DFT-PBEsol gives cubic FeW (Pm-3m, cubic) (1 + 1 superlattice) a VRH Young's modulus of 174.1 GPa and a νH of 0.395.